Calculated properties

With GAM, we obtain for a sheet of HfZr2Se2Te4 (Cm) (1 layer) a WF of 4.6 eV.
With HSE06, we obtain for the (010) face of AgIrMoW (#25) (15.7 Å film) a WF of 4.9 eV.